- CoSi2 (Fm-3m, cubic), interstitial oxygen atom, lowest-energy O interstitial, CN = 2 Si, off-lattice displacement of host Co: r2SCAN lowest of the three local vibrational mode energies of O (host atoms fixed) 29 meV, second-lowest of the three local vibrational mode energies of O (host atoms fixed) 57 meV, highest O vibrational frequency ħω in the rigid-lattice approximation 67 meV